{"formula": "LaPt3S4", "sg": "Pm-3n", "xc": "r2SCAN+rVV10", "volume per atom [Å3/atom]": 18.9}
{"formula": "Al3Sc containing 6% hafnium in place of scandium", "xc": "Our DFT code (PBE)", "glide-plane antiphase boundary energy γ_APB [mJ/m²]": 503, "APB energy on the cross-slip plane [mJ/m²]": 372, "solute-induced change in lattice parameter [%]": -0.185}
{"formula": "cubic antiperovskite Na3OI", "xc": "evGW0", "calculated band gap Eg [eV]": 4.44}
{"formula": "Cd-doped AlAs (10^19 cm⁻³) grown at 900 °C with an anion share of 0.85", "xc": "Our DFT code (r2SCAN)", "remark": "in holes, at the solubility limit", "log₁₀(doping limit/cm⁻³)": 19.05}
{"formula": "10 nm film of Ga21In15N36 doped with mercury", "xc": "VASP (PBE+U)", "electron capture barrier ΔEb [eV]": 0.502, "log₁₀ of the SRH-limited carrier lifetime [s]": -4.20}
{"formula": "SrCdZnF6", "sg": "Cmc21, #36", "xc": "DFT-r2SCAN", "magnetization M [Bohr magnetons per atom]": 0.00}
{"formula": "TlBiF8", "sg": "Cmmm, #65", "xc": "DFT-r2SCAN", "electron effective mass for density of states calculations [m0]": 1.31, "smallest principal value of the conduction-band effective mass tensor [m0]": 1.05, "heaviest principal electron mass [m0]": 1.53, "splitting between the lowest and next conduction bands at the conduction band minimum [eV]": 3.20, "hole DOS mass [m0]": 8.59, "minimum eigenvalue of the hole effective-mass tensor [m0]": 2.68}
{"formula": "SiGe on Si at +1.5% strain, with Ga–Sb pairs", "xc": "HSE06 with PBE spin-orbit shift and PBE potential alignment", "remark": "positive if it keeps its carrier in the second material", "valence band offset [eV]": 0.263, "conduction band offset (CBO) [eV]": -0.253}
{"formula": "YBi3(AsO4)4", "sg": "P-4m2, #115", "xc": "DFT-r2SCAN", "r2SCAN-calculated ε_inf": 4.14}
{"formula": "HfO2: monoclinic HfO2 with 1 C and 1 F added, and 3 O removed, in charge state −1, structure a686dc", "xc": "Our DFT code (PBEsol)", "E − E_start [eV]": -0.81}
{"formula": "rhombohedral LaAlO3", "sg": "R-3c, #167", "xc": "NEVPT2", "Cr³⁺ ⁴T2 band energy [eV]": 2.53, "Cr³⁺ ⁴T1(F) band energy [eV]": 3.59}
{"formula": "SmCuAs2", "sg": "P4/nmm", "xc": "DFT-r2SCAN", "remark": "4f moments left out", "magnetization M [Bohr magnetons per atom]": 0.00}